Calculated properties

cubic CuHfMgZn [#216], (110) facet, slab thickness = 9.0 Å | HISS | calculated VBM–CBM gap: 0.00 eV
ZnSiO3 [Pnc2], (010) surface, 7.2 Å film | GW (G0W0@PBEsol) | calculated VBM–CBM gap: 5.47 eV
HgZnSeTe [P3m1], (11-20) surface, 6.4 Å film | HISS | calculated VBM–CBM gap: 2.38 eV
orthorhombic Au2Y3Zn3 [#63], (110) facet, slab thickness = 8.1 Å | HSE12 | calculated VBM–CBM gap: 0.00 eV
MgMnBi2S4Br2 [C2/m], (110) surface, 11.1 Å film | HISS (remark: not the ground state) | calculated VBM–CBM gap: 2.81 eV
rhombohedral Al4Ir2RhTi [#166] | HISS (remark: not the ground state) | calculated VBM–CBM gap: 0.00 eV
rhombohedral C2F6O6S2Zn [#148], sheet, number of layers: 1 | r2SCAN+rVV10 | calculated VBM–CBM gap: 6.69 eV
orthorhombic AlInSi2Sr3 [#44], (010) facet, slab thickness = 11.9 Å | hybrid DFT (HSE06) | calculated VBM–CBM gap: 0.00 eV
orthorhombic CdCl2SSn [#63], sheet, layer count 2 | HSE12s | calculated VBM–CBM gap: 3.49 eV [measured: bulk CdCl2SSn (orthorhombic): band gap = 2.87 eV]
tetragonal In2Ir3V [#123], (101) facet, slab thickness = 11.2 Å | DFT (r2SCAN) | calculated VBM–CBM gap: 0.00 eV
ZnSe [P42/mnm], (100) surface, 10.3 Å film | HSEsol | calculated VBM–CBM gap: 2.82 eV [measured: bulk ZnSe (cubic, F-43m): band gap = 2.67 eV (300 K)]
cubic Ba2MnO6Po [#225], (110) facet, slab thickness = 11.6 Å | HSE12 (remark: not the ground state) | calculated VBM–CBM gap: 1.94 eV